Calculated properties

When BaTaAg (space group P-3m1) is calculated with r²SCAN, the E_f is -0.1 eV/atom.
We ran r²SCAN on CuSiO (space group P2221) and found that its E_f is -1.0 eV/atom.
When Ba2CuTaTe5 (space group C2/m) is calculated with r²SCAN, the E_f is -1.1 eV/atom.
We ran r²SCAN on 2H-barium nickelate (space group P6_3/mmc) and found that its E_f is -2.0 eV/atom.